rev-vdW-DF2 run on bond scission of adsorbed RhF₄ that gives RhF₃* and F* on rhodium (111) (remark: this method missed its lab check) finished: barrier height from the adsorbed reactant to the transition state = 0.63 eV
RPBE//rev-vdW-DF2 run on reaction MoCpN(CO)2* → MoCp(CO)2* + N* on Mo(110) (remark: the saddle has no imaginary mode on a rigid slab) finished: barrier height from the adsorbed reactant to the transition state = 0.82 eV
rev-vdW-DF2 run on bond scission of adsorbed CH₃C(O)NCH₂ that gives CH₃C(O)NCH* and H* on ruthenium (101̄5) (remark: this method missed its lab check) finished: barrier height from the adsorbed reactant to the transition state = 0.52 eV, ETS relative to the gas-phase reactant = -2.71 eV
r²SCAN+rVV10//rev-vdW-DF2 run on reaction Ir(acac)* → Ir(CH3C(O)CHC(CH2)O)* + H* on Si-terminated IrSi(011) (axes b < a < c), acac: acetylacetonate (remark: the same calculation in rev-vdW-DF2 missed its lab check) finished: barrier height from the adsorbed reactant to the transition state = 0.72 eV
optB88-vdW//rev-vdW-DF2 run on CH₃CNCH* → CH₃CNC* + H* step on the Ni-terminated δ-Ni₂Si(100) slab (axes b < a < c) (remark: the same calculation in rev-vdW-DF2 missed its lab check) finished: barrier height from the adsorbed reactant to the transition state = 0.71 eV
r²SCAN+rVV10//rev-vdW-DF2 run on bond scission of adsorbed CH₂C that gives CHC* and H* on iridium (211) (remark: the same calculation in rev-vdW-DF2 missed its lab check) finished: barrier height from the adsorbed reactant to the transition state = 0.20 eV
r²SCAN+rVV10//rev-vdW-DF2 run on surface reaction Al(C₂H₅)Br₂_ads → AlBr₂_ads + C₂H₅_ads at the Al/Sc-terminated (111) surface of Al₃Sc (remark: the same calculation in rev-vdW-DF2 missed its lab check) finished: barrier height from the adsorbed reactant to the transition state = 0.94 eV, ETS relative to the gas-phase reactant = -1.17 eV
optB88-vdW//rev-vdW-DF2 run on SiCl₂OCH(CH₃)₂* dissociation to CH₃CH(CH₃)O* and SiCl₂* on the silicon-terminated (021) surface of C49-phase TiSi₂ (a < c < b setting) (remark: the same calculation in rev-vdW-DF2 missed its lab check) finished: barrier height from the adsorbed reactant to the transition state = 0.59 eV
rev-vdW-DF2 run on bond scission of adsorbed CH₃NH that gives CH₃N* and H* on copper (111) (remark: this method missed its lab check) finished: barrier height from the adsorbed reactant to the transition state = 1.30 eV
optB88-vdW//rev-vdW-DF2 run on SiCl₄_ads → SiCl₃_ads + Cl_ads on silicon-terminated CoSi₂(111) (remark: the same calculation in rev-vdW-DF2 missed its lab check) finished: barrier height from the adsorbed reactant to the transition state = 1.14 eV, ETS relative to the gas-phase reactant = 0.63 eV
optB88-vdW//rev-vdW-DF2 run on elementary step TiHNF* → TiHF* + N* over the TiN(100) facet terminated by both nitrogen and titanium (remark: the same calculation in rev-vdW-DF2 missed its lab check) finished: barrier height from the adsorbed reactant to the transition state = 3.03 eV
optB88-vdW//rev-vdW-DF2 run on fragmentation CHCCHCHC(a) → CHCCH(a) + CHC(a) on (101̄1)-oriented ε-TaN with nitrogen termination (remark: the same calculation in rev-vdW-DF2 missed its lab check; the barrier may be far too high, as the path may not begin at the reactant's lowest pose) finished: barrier height from the adsorbed reactant to the transition state = 1.41 eV
RPBE//rev-vdW-DF2 run on PF₃_ads → PF₂_ads + F_ads on aluminum-terminated RuAl(100) (remark: an adsorbate has partly split; the saddle has no imaginary mode on a rigid slab) finished: barrier height from the adsorbed reactant to the transition state = 0.01 eV
optB88-vdW//rev-vdW-DF2 run on the reaction MoCl2* → MoCl* + Cl* on Si-terminated tetragonal MoSi2(112) (remark: the same calculation in rev-vdW-DF2 missed its lab check) finished: barrier height from the adsorbed reactant to the transition state = 0.68 eV
optB88-vdW//rev-vdW-DF2 run on Pt(CH₂)(CH₃) dissociation into Pt(CH₃) and CH₂ on the Si-terminated (011) surface of PtSi (lattice axes b < a < c) (remark: the same calculation in rev-vdW-DF2 missed its lab check) finished: barrier height from the adsorbed reactant to the transition state = 0.46 eV
rev-vdW-DF2 run on surface reaction CH₂CCCHCHC_ads → CHCCCHCHC_ads + H_ads on NiSi(111), Ni/Si termination (remark: this method missed its lab check) finished: barrier height from the adsorbed reactant to the transition state = 1.49 eV
r²SCAN+rVV10//rev-vdW-DF2 run on surface reaction Al(CH₃)₃_ads → Al(CH₃)₂_ads + CH₃_ads at the Al/Co-terminated (110) surface of CoAl (remark: the same calculation in rev-vdW-DF2 missed its lab check; it probably has a faster way to split; DFT didn't follow the whole path; the slab's lower magnetic state isn't used) finished: barrier height from the adsorbed reactant to the transition state = 0.08 eV, ETS relative to the gas-phase reactant = -1.62 eV